First-principles data

B3LYP predicts that AlNi15TlSi7O32 (space group Cm) has a ρ of 5.50 g/cm3 and an energy above the convex hull of competing phases of 53 meV atom⁻¹.

r2SCAN+rVV10 predicts that InNb8Na (space group P4mm) has a volume of 19.5 A^3/atom.